ZrV2N (space group Cmmm) was studied in WC, where its enthalpy of formation equals -0.81 eV per atom. PbGe11 (space group C222) was studied in GFN1-xTB (tight binding), where its elastic-constant Debye temperature TD equals 262.4 K. Within SevenNet-0 (machine-learned potential), SrAg2S2 (space group I41/amd) (uniaxial strain ε = +0.75% along [100]) is found to have an atomic volume of 24.7 Å3/atom. Within r2SCAN-L, CaRhSe3 (space group Cmcm) ((001)-plane biaxial strain: -1%) is found to have a near-Fermi-level density of states (DOS, window half-width ≈ 0.2 eV) of 0.514 states/eV per atom. Within PET-OMAD-S+D3(BJ) (machine-learned potential), Ga2B4As3Sb3 (space group P3m1) is found to have an isotropic shear modulus μ (Hill approximation) of 56.70 GPa, a Young's modulus (Voigt–Reuss–Hill average) of 141.6 GPa, an elastic stiffness constant C11 of 176.1 GPa, an elastic stiffness constant C12 of 54.89 GPa, an elastic stiffness constant C13 of 42.88 GPa and an elastic stiffness constant C33 of 210.7 GPa. Within Hartree-Fock, SnGe2Br6 (space group C2/m) is found to have an absorption edge at α = 10 μm⁻¹ of 8.889 eV, a reflectance (589 nm) of 9.499 %, an index of refraction at 589 nm of 1.891, an Im(ñ) at 589 nm of 0.000, an index of refraction at 193 nm of 2.141 and an Im(ñ) at 193 nm of 0.000. Within GFN1-xTB (tight binding), Ga2Al4As5P (space group P3m1) is found to have an isotropic shear modulus μ (Hill approximation) of 30.38 GPa, a Young's modulus (Voigt–Reuss–Hill average) of 78.80 GPa, an elastic stiffness constant C11 of 109.1 GPa, an elastic stiffness constant C12 of 48.68 GPa, an elastic stiffness constant C13 of 33.85 GPa and an elastic stiffness constant C33 of 130.9 GPa. Within r2SCAN+D3(BJ), TaWZrS6 (space group Cm) is found to have an average of the 6 shortest interatomic distances from the Zr site of 2.555 Å. Within PBEsol+DMFT, MoRh2Ga (space group I4/mmm) is found to have a maximum long-time d-shell magnetic moment in the paramagnetic phase of 0.459 μB, a maximum instantaneous local moment of a d shell of 1.823 μB and a quasi-particle mass in units of the bare band mass of 1.304. Cs6AgAuSe2 (space group P-6m2) was studied in DD-r2SCANH, where its calculated Eg equals 3.08 eV. Within PBEsol+DMFT, CoZr4N5 (space group I4/m) (remark: not the ground state) is found to have a calculated Eg of 0.00 eV. Within PBEsol, Fe2Pt5Ni3 (space group C2/m) (-1% uniaxial strain along [010]) is found to have a lattice parameter a of 8.450 Å, a cell parameter along the b axis of 3.631 Å, a lattice parameter c of 8.528 Å, a density of 16.03 g/cc, a nearest-neighbor distance averaged over all atoms of 2.581 Å and a minimum first-shell coordination distance d_min of Ni of 2.560 Å.